Calculated properties

Calculations on Fe2SnGe in P4/mmm with DFT (r2SCAN) yield a lowest optical phonon frequency at Γ (imaginary shown as negative) of 83.49 1/cm.